{"compound": "BaCu2Si", "space_group": "Pmmn", "system": "(100) surface, 4.2 Å film", "method": "GAM", "electron work function [eV]": 2.88}
{"compound": "Co3Ga2Al2(0001)", "space_group": "R-3m, No. 166", "system": "6.4 Å thick layer", "method": "PBEsol", "electron work function [eV]": 4.70}
{"compound": "TaNb2N3", "space_group": "Imm2, No. 44", "system": "W atom occupying a Nb lattice site (W_Nb) (site 2 of 2), substitution level 1/8", "method": "r2SCAN", "density of states within about 0.4 eV of the Fermi energy [states/eV per atom]": 0.100}
{"compound": "YZrZn2(110)", "space_group": "P4/mmm, No. 123", "system": "7.2 Å thick layer", "method": "r2SCAN", "surface energy σ [J/m²]": 1.36}